First-principles data

formula; case; method; remark; monolayer formation energy per molecule from the uncoated substrate and the vapor (negative values favorable) [eV]
bare (111)-oriented copper surface; ordered monolayer of the alcohol C4H10O (R-OH → RO* + ½ H2, R = butyl), coverage 4.55 molecules nm⁻², 1 per surface cell; optB88-vdW on rev-vdW-DF2 geometries; not checked against measurements; -0.67